Calculated properties

HSE06 + SOC run on cubic La2O3, hole carriers finished: Seebeck coefficient at 300 K (doping 1e+18 per cm³) = 604 μV/K, Seebeck coefficient at 300 K (doping 1e+19 per cm³) = 407 μV/K, Seebeck coefficient at 300 K (doping 1e+20 per cm³) = 220 μV/K, Seebeck coefficient at 300 K (doping 1e+21 per cm³) = 84 μV/K
HSE06 + SOC run on orthorhombic lithium oxide (Li2O2) (space group Pnma), hole carriers finished: Seebeck coefficient at 300 K (doping 1e+18 per cm³) = 651 μV/K, Seebeck coefficient at 300 K (doping 1e+19 per cm³) = 454 μV/K, Seebeck coefficient at 300 K (doping 1e+20 per cm³) = 264 μV/K, Seebeck coefficient at 300 K (doping 1e+21 per cm³) = 107 μV/K